Computed values

crystal  case  theory  remark  result
reaction TiI4* + SiH3* → TiI3* + SiH3I* on the Si/Ti-terminated Ti5Si3(0001) surface  -  optB88-vdW//rev-vdW-DF2  the same calculation in rev-vdW-DF2 missed its lab check; its magnetic state may differ from rev-vdW-DF2's; the program warned about an electronic state  activation energy relative to the separately adsorbed reactants 1.10 eV
amorphous InGaZnO4 generated with a cooling rate of 270 K/ps  H atom (neighbours Zn at 1.72 Å (which has 3 O), In at 1.95 Å (4 O); nearest O at 2.62 and 2.63 Å) at an O vacancy holding one H (charge +1; as H on metal; the missing O was bonded to 2 In and 1 Zn; nearest metals Zn at 1.9 Å, In at 2.1 Å, In at 2.3 Å, Ga at 3.2 Å and Ga at 3.3 Å)  r²SCAN  such values missed their lab check, which had only other elements; a learned potential made the glass  ²H QCC (C_Q) 0.056 MHz; asymmetry parameter η of the electric field gradient tensor 0.14
non-crystalline Ta2O5  reaction Ta-O + HF → Ta-F + H-O of one molecule with one Ta-O bond, minimum from a search over such bonds  rev-vdW-DF2 on r2SCAN+rVV10 geometries  the same calculation in r2SCAN+rVV10 missed its lab check on reaction energies; a learned potential made the glass; the search is unsure in glasses with a metal; the attacked bond doesn't fully break  reaction energy relative to the gas-phase molecule and the pristine glass (negative = exothermic) -1.13 eV
NH2- and NH-covered beta-phase Si3N4(0001) (6.0 and 6.0 per nm², respectively)  Ta atom (in Cl4H5HfN3Ta; bonded to 2 N and 4 Cl) of the adsorbed product of the step Hf-N-H* + TaCl5 → Hf-N-TaCl4* + HCl (earlier: HfCl4 binds at N-H and loses Cl as HCl, then NH3 replaces the grafted group's Cl with NH2, releasing HCl (three times)), surface concentration Γ = 0.67 nm⁻²  PBEsol ΔSCF on r2SCAN+rVV10 geometries  its lab check passed, but had no case like this; its calibration, in a metal, may not carry over; the product may have lower forms; less sure for a transition metal in a compound  tantalum 4f7/2 ionisation energy referred to the adsorbate-free surface's vacuum level after calibration against a single measured line 28.86 eV